Computed values

1. orthorhombic sodium manganese(III) oxide (Cmcm): r2SCAN+U total magnetic moment per atom 0.00 μB per atom
2. rhombohedral GdSc₃B₄O₁₂ (R32): r2SCAN meta-GGA total magnetic moment per atom 0.35 μB per atom
3. trigonal BiC₆F₃ (P3m1): r2SCAN+rVV10 total magnetic moment per atom 0.00 μB per atom
4. triclinic C₂HO₂NS₂ (P1̄): r2SCAN+D4 total magnetic moment per atom 0.00 μB per atom
5. NiP (Fm-3m): DFT (PBE) total magnetic moment per atom 0.00 μB per atom
6. Cs2SnS3 (C2/m): r2SCAN meta-GGA total magnetic moment per atom 0.00 μB per atom
7. hexagonal intermetallic YFe₂Co₃ (P6/mmm): r2SCAN meta-GGA total magnetic moment per atom 1.60 μB per atom
8. monoclinic Fe₅NiAs₆ (iron nickel arsenide) (Cm): r2SCAN meta-GGA total magnetic moment per atom 0.23 μB per atom
9. hexagonal intermetallic Y₃Sc₂Ga₃ (P6₃/mcm): DFT (PBE) total magnetic moment per atom 0.00 μB per atom
10. PtAs2 (Pa-3): r2SCAN meta-GGA total magnetic moment per atom 0.00 μB per atom
11. triclinic Ba₅O₁₀H₂ (P1): r2SCAN meta-GGA total magnetic moment per atom 0.00 μB per atom
12. orthorhombic intermetallic NbMnBe (Cmcm): r2SCAN meta-GGA total magnetic moment per atom 0.00 μB per atom
13. BaLuCuSeS2 (Cmcm): HSE06 hybrid DFT total magnetic moment per atom 0.00 μB per atom
14. BaRh2Sb2 (I4/mmm): r2SCAN meta-GGA total magnetic moment per atom 0.00 μB per atom
15. tetragonal Li₂ThRe₂O₇ (lithium thorium rhenium oxide) (I4/mmm): r2SCAN meta-GGA total magnetic moment per atom 0.00 μB per atom
16. tetragonal CaPt₃B (calcium platinum boride) (P4mm): DFT (PBE) total magnetic moment per atom 0.00 μB per atom
17. trigonal BaCdS₂O₈ (P3̄): HSE06 hybrid DFT total magnetic moment per atom 0.00 μB per atom
18. monoclinic FeSiN₂ (Cc): r2SCAN meta-GGA total magnetic moment per atom 0.00 μB per atom
19. half-Heusler CdLiAs: r2SCANh total magnetic moment per atom 0.00 μB per atom
20. EuIr6B4 (P6/mmm): r2SCAN meta-GGA total magnetic moment per atom 0.00 μB per atom
21. triclinic H₄POBr (P1): r2SCAN+D4 total magnetic moment per atom 0.00 μB per atom
22. CaAgPb (P-6m2): r2SCAN meta-GGA total magnetic moment per atom 0.00 μB per atom
23. tetragonal TlCu₄Br₅ (thallium copper bromide) (P4̄m2): r2SCAN+rVV10 total magnetic moment per atom 0.00 μB per atom
24. rhombohedral La₂GeI₂ (R3̄m): DFT (PBE) total magnetic moment per atom 0.00 μB per atom